Simulation summary

orthorhombic NaNp2S3 in Immm, #71 by r2SCAN → D(EF) with spin-orbit interaction 0.71 per eV per atom
SrPd4B in Pnma by r2SCAN → main component Vzz of the EFG tensor at Sr -4.62 ×10²¹ V/m², EFG asymmetry parameter η at the Sr site 0.83, abs(CQ) for Sr 34.1 MHz, highest NQR transition frequency for Sr 5.36 MHz, main component Vzz of the EFG tensor at B -0.65 ×10²¹ V/m², EFG asymmetry parameter η at the B site 0.59
tetragonal AgBi2O4 in P4/ncc, #130 by r2SCAN → K0 43 GPa
monoclinic zirconium pyroarsenate in C2/c, #15 by r2SCAN → K 76.0 GPa
tetragonal TiCo6Al in P4/mmm, #123 by r2SCAN → computed band gap 0.00 eV
orthorhombic CaGa2Al in Pnma, #62 by r2SCAN → K0 60 GPa
rhombohedral La2Ni15Al2 in R-3m, #166 by r2SCAN → N(EF) 0.85 per eV per atom
tetragonal Sc3MoRu4 in P4/mmm, #123 by r2SCAN → unscreened Drude plasma energy 4.60 eV, lowest of the three principal unscreened plasma energies 2.57 eV, lowest volume plasmon energy Ep 10.94 eV, plasmonic FOM (−Re ε/Im ε) at 633 nm 0.06, total solar absorptance of an opaque surface 40 %, light transmittance τv of a 10 nm layer 20 %